DFT results

| compound | space group | theory | remark | energy of mixing from RaSrS2 and RaSrO2 in the R-3m structure [meV/atom] |
|---|---|---|---|---|
| Ra3Sr3S2O4 | P-1 | SCAN+rVV10 | doubtful: the cell and its end members may not have kept one structure | 109.9 |